DFT results

- Lu2OS2 (P21/c): HSE mean distance between the Lu site and its first-shell neighbors 2.219 angstrom